## low-density a-InGaZnO4 model with ρ = 5.53 g·cm⁻³, Zn atom (bonded to 4 O; 2.37 Å from the defect) at an O vacancy holding one H (charge -1; as H on metal; the missing O was bonded to 1 Ga and 2 Zn; nearest metals Ga at 1.6 Å, Zn at 2.4 Å, Zn at 2.8 Å, Zn at 3.3 Å and Ga at 3.3 Å)
HSE06 on r2SCAN geometries results
remark: such values missed their lab check; a learned potential made the glass; metals trap two of the electrons, and in HSE06 such forms are almost never as stable as charge +1
⁶⁷Zn quadrupolar coupling constant C_Q: 33.6 MHz